When a sheet of orthorhombic SrHfTe6 [Amm2] (layer number N = 1) is calculated with PBE+D3(BJ), the average nearest-neighbor distance is 3.064 Å, the height difference Δz between the highest and lowest atoms is 9.140 Å and the unit cell dimension a is 4.309 Å.
When a neutral V_Cd center (site 1 of 2) in orthorhombic Cd3ZnTe2Se2 [Cmm2] (32-atom supercell, referenced to the pure elements) is calculated with PBE, the E_f is 2.69 eV.
We ran LDA on a sheet of ScGe2SbSe5 [P3m1] (1 layer) and found that its calculated band gap is 0.82 eV.
When tetragonal LiTiO2 [I4_1/amd] is calculated with r2SCAN, the E_form is -2.92 eV/atom.